When ordered Cd0.5Zn0.5Cl2 (space group C2/m) is calculated with PBE+D3(BJ) (remark: doubtful), the hole effective mass (harmonic mean over directions) is 1.950 mₑ.